DFT results

According to ωB97M-V//r2SCAN+rVV10, the reaction SiH2(g) → SiH2* (addition to dangling bonds; the Si atom bridges the two sites) at the two atoms of one dimer (bare Ge and bare Ge) on 2×1-reconstructed Si(001), otherwise H-terminated (A = 2.36 nm² per surface cell) (remark: not checked against measurements; a structure isn't fully relaxed; other bonds change too; the product isn't quite the equation's) has a reaction energy from separated reactants to product of -2.39 eV. According to r2SCAN+rVV10, the etch step *MoCl2 + *Cl → MoCl3(g) (the Mo is an adatom, and takes Cl from the terrace) on Mo(110) with 0.9 Cl per nm² on its terrace (1.12 nm² cell) (remark: not checked against measurements; other bonds change too) has a ΔE to the adsorbed final state, prior to desorption of 0.65 eV. According to r2SCAN+rVV10, the reaction Mo(C6H6)2 → C12H11Mo* + H* (by C-H scission) at a full inhibitor layer of butanethiol (bound by BuSH → C4H9* + S* + ½ H2; 2.7 per nm²) on W (110), bare (A = 1.48 nm² per cell) (remark: not checked against measurements; a structure isn't fully relaxed; the inhibitors move aside, over an unknown barrier) has a reaction energy to the adsorbed products, relative to the separated reactants of -0.11 eV. At the rev-vdW-DF2//r2SCAN+rVV10 level, the etch step *OH + *OH → *O + H2O(g) (H2O forming from OH and a neighbouring OH; once the site has reacted with 2 HCl) on bare NiO(100) (1.38 nm² cell) (remark: not checked against measurements; no Hubbard U; the initial surface may have a lower form) shows a net reaction energy after product desorption of 0.77 eV and a ΔE to the adsorbed final state, prior to desorption of 0.80 eV. According to RPBE//rev-vdW-DF2, the reaction Si(CH3)2(OC(CF3)(CHC(CF3)(O)))* → Si(CH3)(OC(CF3)(CHC(CF3)(O)))* + CH3* on Ru(0001) (remark: not checked against measurements) has a reaction energy relative to isolated adsorbed species, without coadsorbate interactions of -0.35 eV. According to rev-vdW-DF2, the elementary step SiFI* → SiI* + F* at the Ni/Si-terminated (111) surface of NiSi (remark: not checked against measurements; the surface itself rearranges; an adsorbate has partly split) has a reaction energy relative to isolated adsorbed species, without coadsorbate interactions of -0.74 eV. According to r2SCAN+rVV10, the reaction AlMe3 → AlMe2* + Me* (AlMe3 = trimethylaluminium) at a full inhibitor layer of butanethiol (bound by BuSH → C4H9S* + ½ H2; 6.1 per nm²) on Cu (111), bare (A = 1.48 nm² per cell) (remark: not checked against measurements; the inhibitors move aside, over an unknown barrier) has a reaction energy to the adsorbed products, relative to the separated reactants of 2.59 eV. According to ωB97M-V//r2SCAN+rVV10, the ligand transfer F* + SiCl4 → Cl* + SiFCl3, which hands Cl to the added Al atom (originally bonded to 5 F; already with 2 Cl in place of as many F) on AlF₃/α-AlF₃(011̄2) with one AlF₃ unit added (surface area of 1.92 nm² per cell) (remark: not checked against measurements; other bonds change too) has an energy of reaction from the isolated reactants to the adsorbed products, without desorption of -0.77 eV. According to rev-vdW-DF2, the reaction CH3CH(CH3)C(CH3)CH3* → CH3C(CH3)C(CH3)CH3* + H* on Al-terminated RuAl(100) (remark: not checked against measurements) has a reaction energy relative to isolated adsorbed species, without coadsorbate interactions of 0.47 eV. According to PBE0-D3(BJ) on r2SCAN+rVV10 geometries, the reaction Si-O + H2 → Si-H + H-O of one molecule with one Si-O bond in P-doped silica glass (PSG, atomic P/Si = 1/8, Si₃₂P₄O₇₄ supercell) (attack on Si bonded to 4 O, cleaving one typical 1.62 Å bond to O that bridges 2 Si at 137°) (remark: the same calculation in r2SCAN+rVV10 missed its lab check on reaction energies; the glass is a bond-switching model) has a Δ_rE relative to the infinitely separated molecule and glass, negative if exoergic of 1.00 eV. At the rev-vdW-DF2//r2SCAN+rVV10 level, the reaction Si(nPr)(OMe)3 → Si(nPr)(OMe)2* + OMe* (with further changes of bonds; Si(nPr)(OMe)3 = trimethoxy(propyl)silane) on amorphous HfO₂ film surface with an areal OH density of 6.7/nm² (A = 1.19 nm² per cell) (remark: not checked against measurements; one patch of a glass that a learned potential made; other bonds change too) shows a reaction energy to the adsorbed products, relative to the separated reactants of -1.70 eV. At the RPBE//rev-vdW-DF2 level, the reaction Al(CH3CH(CH2)CH3)2(acac)* → Al(CH3CH(CH2)CH3)(acac)* + CH3CH(CH2)CH3* on Al-terminated θ-CuAl2(001) (acac: acetylacetonate) (remark: this method puts whole depositions too far uphill) shows a reaction energy relative to isolated adsorbed species, without coadsorbate interactions of -0.65 eV. At the r2SCAN+rVV10//rev-vdW-DF2 level, the elementary step COOH* → CO₂* + H* at the Co/Si-terminated (100) surface of CoSi (remark: not checked against measurements; the slab's lower magnetic state isn't used) shows a reaction energy relative to isolated adsorbed species, without coadsorbate interactions of 0.28 eV. At the optB88-vdW//r2SCAN+rVV10 level, the reaction N-H* + HfCp(NMe2)3 → N-Hf(C5H5)(NMe2)2* + HNMe2 (HfCp(NMe2)3 = (cyclopentadienyl)tris(dimethylamido)hafnium) at a full inhibitor layer of butyltrihydroxysilane (bound by Si(nBu)(OH)3 + NH2* → SiC4H11O3* + NH3; 3.4 per nm²), less one molecule per cell, on amorphous Si3N4 with 4.3 NH2 and 4.3 NH per nm² (1.16 nm² cell) (remark: not checked against measurements; its edge-sharing tetrahedra may be unusually reactive; one patch of a glass that a learned potential made; the reference layer relaxed to a lower form; the slab has a lower form) shows a reaction energy to the adsorbed products, relative to the separated reactants of 0.93 eV and a reaction energy between isolated reactants and isolated products of 0.61 eV. According to RPBE//rev-vdW-DF2, the elementary step SiHCl* → SiH* + Cl* on the Ni-terminated (100) surface of δ-Ni₂Si (axes b < a < c) (remark: not checked against measurements) has a reaction energy relative to isolated adsorbed species, without coadsorbate interactions of -0.03 eV. According to RPBE//rev-vdW-DF2, the reaction Mo(N(CH3)2)2* → Mo(N(CH3)2)* + N(CH3)2* on Si-terminated Mo3Si(110) (remark: this method puts whole depositions too far uphill) has a reaction energy relative to isolated adsorbed species, without coadsorbate interactions of 0.28 eV.